crystal & symmetry & case & method & remark & result \\
\hline
m-HfO$_{2}$ & - & W$_{Hf}$, charge +1, spin 1/2, about C1 symmetry, nucleus: W with 7 O at 1.91 to 2.21 Å, part of the defect and with the most spin & PBEsol on HSE06 geometries & - & atomic spin population (Voronoi partitioning) 0.694 electrons \\
ordered Hf$_{0.5}$Zr$_{0.5}$O$_{2}$ & Pc & Fe$_{Hf}$, polar orthorhombic phase, Hf and Zr in alternate (001) planes, charge -1, spin 5/2, about C1 symmetry, nucleus: Hf with 7 O at 2.03 to 2.30 Å, 3.71 Å from the atom with the most spin & DD-PBE0 on HSE06 geometries & - & atomic spin population (Voronoi partitioning) 0.005 electrons \\
diamond cubic Si & Fd-3m & Fe on Si's site, charge +1, spin 3/2, about Cs symmetry, nucleus: Si with 4 Si at 2.32 to 2.36 Å, 3.95 Å from the atom with the most spin, mean of 2 alike & HSE & not fully relaxed; may be spin-contaminated; not a gapped ground state in this method; sensitive to the k-mesh & atomic spin population (Voronoi partitioning) 0.014 electrons; N$_{s}$↑ − N$_{s}$↓ in the atom's PAW sphere 0.001 electrons; spin-up minus spin-down p occupation in the atom's PAW sphere 0.007 electrons \\
4H-SiC & P6$_{3}$mc & Fe$_{i}$, 4H polytype, charge +1, spin 3/2, about C3v symmetry, nucleus: Si with 4 C at 1.86 to 1.94 Å and 1 Fe at 2.48 Å, 2.48 Å from the atom with the most spin, mean of 3 alike & r2SCAN on HSE06 geometries & - & atomic spin population (Voronoi partitioning) 0.004 electrons \\
β-Si$_{3}$N$_{4}$ & - & Y$_{Si}$, charge +1, spin 1, about Cs symmetry, nucleus: Si with 4 N at 1.69 to 1.78 Å, 1.78 Å from the atom with the most spin & r2SCAN on HSE06 geometries & - & atomic spin population (Voronoi partitioning) -0.007 electrons \\
zinc blende Si$_{0.5}$Ge$_{0.5}$ & - & B$_{Si}$–V$_{Si}$ complex, an ordered alloy, charge 0, spin 1/2, about Cs symmetry, nucleus: Si with 4 Ge at 2.40 to 2.41 Å, 2.41 Å from the atom with the most spin, mean of 2 alike & HSE & - & atomic spin population (Voronoi partitioning) 0.046 electrons; N$_{s}$↑ − N$_{s}$↓ in the atom's PAW sphere 0.001 electrons; spin-up minus spin-down p occupation in the atom's PAW sphere 0.011 electrons; d-projected spin magnetization within the atom's PAW sphere 0.003 electrons \\
InGaZnO$_{4}$ & P2/m & Sn$_{In}$–V$_{Zn}$ complex, Ga and Zn ordered in rows, charge 0, spin 1/2, on the In site with 6 O at a mean 2.19 Å, about C1 symmetry, nucleus: Sn with 6 O at 2.02 to 2.15 Å, part of the defect, 4.66 Å from the atom with the most spin & r2SCAN on HSE06 geometries & this charge is never the stable one & atomic spin population (Voronoi partitioning) 0.000 electrons \\
A-La$_{2}$O$_{3}$ & - & C$_{La}$, charge +3, spin 1, about C1 symmetry, nucleus: La with 7 O at 2.29 to 2.71 Å, 6.38 Å from the atom with the most spin & r2SCAN on HSE06 geometries & a lower, rearranged state exists; not fully relaxed & atomic spin population (Voronoi partitioning) 0.016 electrons \\
quartz (SiO$_{2}$) & P3$_{2}$21 & Al$_{Si}$–F$_{i}$ complex, charge +1, spin 1/2, about C1 symmetry, nucleus: F with 1 O at 1.41 Å, part of the defect, 2.98 Å from the atom with the most spin & PBEsol on HSE06 geometries & a lower, rearranged state exists; HSE06, which gave the structure, may spread the hole too far & atomic spin population (Voronoi partitioning) -0.001 electrons \\
wurtzite AlN & P63mc & P on N's site, charge +1, spin 1/2, about C3v symmetry, nucleus: P with 4 Al at 2.22 to 2.42 Å, part of the defect and with the most spin & r2SCAN on HSE06 geometries & - & atomic spin population (Voronoi partitioning) 0.485 electrons \\
monoclinic ZrO$_{2}$ & - & H$_{i}$–H$_{i}$ complex, charge +1, spin 1/2, about C1 symmetry, nucleus: Zr with 7 O at 2.13 to 2.25 Å and 1 H at 2.39 Å, with the most spin & HSE & this charge is never the stable one & atomic spin population (Voronoi partitioning) 0.355 electrons; N$_{s}$↑ − N$_{s}$↓ in the atom's PAW sphere 0.030 electrons; d-projected spin magnetization within the atom's PAW sphere 0.266 electrons; f component of the site's PAW-sphere spin magnetisation 0.001 electrons \\
zinc-blende GaAs & F-43m & vacancy of As next to interstitial H, charge -1, spin 1/2, about C1 symmetry, nucleus: Ga with 3 As at 2.49 to 2.67 Å, 1 Ga at 2.73 Å and 1 H at 2.77 Å, 3.62 Å from the atom with the most spin & HSE & this charge is never the stable one & atomic spin population (Voronoi partitioning) 0.041 electrons; N$_{s}$↑ − N$_{s}$↓ in the atom's PAW sphere 0.018 electrons; spin-up minus spin-down p occupation in the atom's PAW sphere 0.009 electrons; d-projected spin magnetization within the atom's PAW sphere 0.005 electrons \\
ZB InP & - & V$_{P}$, charge +2, spin 1/2, about C3v symmetry, nucleus: P with 4 In at 2.51 to 2.59 Å, 2.51 Å from the atom with the most spin, mean of 3 alike & PBEsol on HSE06 geometries & this charge is never the stable one & atomic spin population (Voronoi partitioning) 0.020 electrons \\
wurtzite ZnO & P63mc & N on O's site next to N on O's site, charge +1, spin 1/2, about C1 symmetry, nucleus: O with 4 Zn at 1.92 to 1.98 Å, 3.82 Å from the atom with the most spin & r2SCAN on HSE06 geometries & this charge is never the stable one & atomic spin population (Voronoi partitioning) 0.018 electrons \\
wurtzite GaN & P6$_{3}$mc & Ni$_{i}$, charge +2, spin 1, about C3v symmetry, nucleus: Ni with 6 N at 2.08 to 2.33 Å and 6 Ga at 2.29 to 2.63 Å, part of the defect and with the most spin & HSE & - & atomic spin population (Voronoi partitioning) 1.524 electrons; N$_{s}$↑ − N$_{s}$↓ in the atom's PAW sphere 0.001 electrons; spin-up minus spin-down p occupation in the atom's PAW sphere 0.001 electrons; d-projected spin magnetization within the atom's PAW sphere 1.512 electrons \\
cubic diamond (C) & - & Cl$_{C}$, charge +1, spin 1, about C2v symmetry, nucleus: C with 4 C at 1.52 to 1.55 Å, 2.26 Å from the atom with the most spin, mean of 2 alike & r2SCAN on HSE06 geometries & - & atomic spin population (Voronoi partitioning) 0.023 electrons \\
Si2N2O & Cmc21 & C on N's site next to C on N's site, charge +1, spin 1/2, about C1 symmetry, nucleus: C with 3 Si at 1.84 to 1.86 Å, part of the defect, 2.68 Å from the atom with the most spin & r2SCAN on HSE06 geometries & this charge is never the stable one & atomic spin population (Voronoi partitioning) 0.228 electrons \\